Calculations on orthorhombic Ca12Bi2PSb3O3 (space group Fmm2) with PBE (remark: doubtful: it includes the strain energy of another functional's geometry) yield an alloy formation enthalpy from the I4mm parent compounds Ca4BiSbO and Ca4PSbO of 6.668 meV/atom.